Computed values

chalcopyrite MgSiAs2 (space group I-42d) by r2SCAN+rVV10 -> volume 23.1 Å³/atom
YPt3Ge (space group P4mm) by r2SCAN+rVV10 -> shear modulus 56 GPa, Young's modulus 147 GPa
Ag2 Ge1 Hg1 Se3 Te1 (space group Cm), interstitial Zn atom (Zn$_\text{i}$) by the study of a defect (r2SCAN+rVV10, against HSE06's band edges) -> defect's formation energy in mid-gap, under the growth that favours it 1.04 eV, interstitial's formation energy in mid-gap, from its element -0.20 eV
Hg3Cd8OsSe12 (space group P1), no spin by r2SCAN+rVV10 -> volume 27.9 Å³/atom
Ta2Be3 (space group Cmcm), (100) surface by r2SCAN -> surface energy 2.98 J/m2
Ge6 Pt4 Y3 (space group P2$_1$/m) by r2SCAN -> density 9.96 g/cm³, energy above competing phases 0 meV/atom, cohesive energy 5.43 eV/atom, states at Fermi level 0.34 per eV per atom
Cu3 Ti5 (space group P4/mmm) by r2SCAN+rVV10 (remark: the magnetic order is undecided) -> net magnetic moment 0.00 μB/atom
Cu3 Li1 Se4 Ti1 (space group P$\bar{4}$3m) by r2SCAN+rVV10 -> bulk modulus 52 GPa
Bi1 In2 Pt3 (space group Cmcm) by HSE06 with spin-orbit coupling -> narrowing of HSE06's band gap by spin-orbit coupling 0.00 eV
Nb2NiAs (space group P21/m), (012) surface, no spin by r2SCAN -> work function 4.26 eV
Ge1 Si31 Ti16 (space group C2) by r2SCAN -> net magnetic moment 0.00 μB/atom
MnPt15Se16 (space group Fmm2) by HSE06 -> calculated band gap 1.01 eV
MgZnSn2As4 (space group I-4), (001) surface by r2SCAN+rVV10 -> surface energy 0.87 J/m2
S3 Sc4 Si1 (space group I4/mmm) by r2SCAN -> formation energy -1.82 eV/atom
Ca3Au3In (space group Cmcm), (041) surface by r2SCAN -> surface energy 0.75 J/m2
AuRhTe4 (space group C2/m), (100) surface by r2SCAN+rVV10 -> surface energy 0.44 J/m2